Calculated properties

Q: What does rev-vdW-DF2//r2SCAN+rVV10 give for the reaction O-H* + Si(OH)(OtBu)3 → O-Si(OH)(OtBu)2* + tBuOH (Si(OH)(OtBu)3 = tris(tert-butoxy)(hydroxy)silane) on methylated amorphous SiO2 with 2.8 × 10¹⁴ Si-CH3/cm² and 1.4 × 10¹⁴ OH/cm² (SiOCH model) (1.45 nm² surface unit cell) (remark: r2SCAN+rVV10 missed its lab check on barriers; one patch of a glass that a learned potential made; the slab may have a lower form)?
A: The activation energy from the adsorbed state is 1.15 eV and the apparent activation energy relative to the separated reactants is 0.16 eV.

Q: What does RPBE//r2SCAN+rVV10 give for the reaction Si3H8(g) + H* → Si2H5* + SiH4(g) (exchange with a surface group; the molecule's Si atom gives one of its own H atoms to the leaving group, and takes the surface's) at a surface Si atom on H-terminated Si(110) (surface cell area 1.25 nm²) (remark: not checked against measurements)?
A: The activation barrier relative to the adsorbed state is 1.74 eV, the TS energy vs. separated reactants is 1.95 eV, the activation energy of the reverse reaction starting from the adsorbed products is 1.65 eV and the max(E_j − E_i) over all states i and later states j of the reaction path, including the desorbed state is 1.95 eV.

Q: What does HSE06-D3(BJ)//r2SCAN+rVV10 give for the reaction H* + H* → H2(g) (recombinative desorption) at the two atoms of one dimer (Ge-H and Ge-H) on H-covered pseudomorphic Si0.5Ge0.5(001)-2×1 with the in-plane lattice of Si, film strain −2.0% (surface cell area 2.36 nm²) (remark: r2SCAN+rVV10 missed its lab check on barriers; a higher saddle may lie on the way; one random arrangement of the alloy; other bonds change too; the surface rearranged as it relaxed)?
A: The activation energy barrier (E_a) is 2.26 eV and the activation energy of the reverse reaction starting from the adsorbed products is 0.91 eV.

Task: estimate the optB88-vdW//r2SCAN+rVV10 result for the reaction N-H* + SiMe3(NMe2) → N-SiMe3* + HNMe2 (SiMe3(NMe2) = (dimethylamino)trimethylsilane) on amino-functionalized HfO2(001) (monoclinic phase, μ-NH2 coverage 3.8/nm², μ-OH coverage 3.8/nm²) (1.06 nm² surface unit cell) (remark: r2SCAN+rVV10 missed its lab check on barriers; a lower path may exist; the slab has a lower form).
Answer: activation energy from the adsorbed state 1.51 eV and apparent activation energy relative to the separated reactants 0.69 eV

Task: estimate the optB88-vdW//r2SCAN+rVV10 result for the reaction N-H* + Ru(dmbd)(CO)3 → N-Ru(CO)3(dmbd·H)* (Ru(dmbd)(CO)3 = tricarbonyl(2,3-dimethylbutadiene)ruthenium) on a-Si3N4 with 4.3 NH2/nm² and 4.3 NH/nm² (1.16 nm² surface unit cell) (remark: r2SCAN+rVV10 missed its lab check on barriers; a lower path may exist; its edge-sharing tetrahedra may be unusually reactive; one patch of a glass that a learned potential made; the slab has a lower form).
Answer: activation energy from the adsorbed state 1.90 eV and apparent activation energy relative to the separated reactants 0.98 eV

Task: estimate the HSE06-D3(BJ)//r2SCAN+rVV10 result for the ligand transfer F* + Al(CH3)3 → CH3* + AlF(CH3)2, which hands CH3 to a top Al atom (originally bonded to 2 O and 2 F) on fluorinated α-Al2O3(0001) with 10.2 F/nm² (surface unit cell of 1.37 nm²) (remark: r2SCAN+rVV10 missed its lab check on barriers; a higher saddle may lie on the way; the saddle may be that of another motion; the starting site has a lower form).
Answer: activation barrier relative to the adsorbed state 0.19 eV, E_TS relative to the separated reactants -1.30 eV, E_a,rev (from the adsorbed products) 0.31 eV and largest cumulative energy rise from any state to a later one on the reaction and desorption pathway 1.13 eV

Task: estimate the rev-vdW-DF2//r2SCAN+rVV10 result for the etch step (*Ge)2(*GeBr)GeBr + Br2(g) → (*Ge)2GeBr2 + *GeBr2 (Br2 breaking the Ge-Ge dimer bond) on dimerized Ge(100)-(2×1) with one terminal Ge-Br bond per dimer atom (1.28 nm² supercell) (remark: r2SCAN+rVV10 missed its lab check on barriers; a lower path may exist).
Answer: activation barrier relative to the adsorbed reactants 0.47 eV, E_TS (relative to separated reactants) 0.20 eV, E_a (reverse) 0.82 eV and overall activation energy (maximum energy increase from any state to any subsequent state) 0.47 eV